rev-vdW-DF2 run on Rh₃CoAs₄P₄ (P1) finished: harmonic mean of the directional hole effective masses = 0.230 m0
HSE run on PbLa₄AsTe₂ (P2/m) (remark: doubtful: it includes the strain energy of another functional's geometry) finished: heat of formation = -1.62 eV per atom
r²SCAN run on RuSrO₃ (P6₃/mmc) finished: heat of formation = -2.02 eV per atom
BLYP run on CoRu₃WTi₃ (P4mm) (remark: doubtful: the run may have ended in a false, metastable or unconverged electronic or spin state) finished: net magnetization = 0.00 μB/atom